When rhombohedral Hg3Zn4Te7 (R3m, rhombohedral) (biaxial ε∥ = -4.5%, (0001) plane) is calculated with GGA-PBEsol, the energy difference ΔE with respect to the unstrained lattice is 35.00 meV per atom and the avg. in-plane stress (+ = tension) is -4.157 GPa. When orthorhombic Ag3ZrSe4 (Pmm2, orthorhombic) is calculated with GGA-PBEsol, the volume per atom is 25.7 A^3/atom. We ran r²SCAN on tetragonal Mo8Cr (I4/mmm, tetragonal) (biaxial ε∥ = +2%, (001) plane) and found that its D(E) averaged from about 0.2 eV below to about 0.2 eV above EF is 0.595 states/eV per atom and its avg. in-plane stress (+ = tension) is 10.18 GPa. When monoclinic AgH4C2N3Te2 (P2_1/c, monoclinic) is calculated with DFT-LDA, the volume per atom is 14.8 A^3/atom. When BaLa4Y4 (I4/mmm) (on the lattice of BaEu4Y4) is calculated with GGA-PBEsol, the average nearest-neighbor distance is 3.566 Å and the average La-site bond length (12 nearest neighbors) is 3.639 Å. We ran MACE-MPA-0 (machine-learned potential) on orthorhombic Fe5Co5PtNi (Imm2, orthorhombic) ((001)-plane biaxial strain: +1%, cell clamped out of plane) and found that its energy difference ΔE with respect to the unstrained lattice is 3.006 meV per atom and its avg. in-plane stress (+ = tension) is 3.930 GPa. When triclinic ordered K0.5Rb0.5SeO4F (P1, triclinic) (biaxial ε∥ = -3%, (010) plane) is calculated with GGA-PBEsol, the calculated min. direct gap is 3.036 eV. We ran GGA-PBEsol on rhombohedral Ti2Al3Co3 (R-3m, rhombohedral) and found that its enthalpy of formation is -0.36 eV/atom.